With DFT-r2SCAN, we obtain for V₂BeB₂ in P4/mbm a theoretical energy gap of 0.0 eV.
Experimentally, MnO (manganosite, Fm-3m) has a density of 5.36 g/cm³. Calculations on MnO in Cmcm with r2SCAN+U yield a ρ_calc of 4.64 g/cm3 and an energy relative to competing phases of 16 meV atom⁻¹.
With DFT-r2SCAN, we obtain for Ba2SrWO6 in P21 an atomic volume of 16 A^3/atom.
Calculations on NaWF4 in P2/c with r2SCAN+U yield a largest atom-resolved magnetic moment of 1.43 Bohr magnetons, a net magnetization of 0.00 T and a FM stabilisation energy against the most favourable competing order of -1 meV per magnetic atom.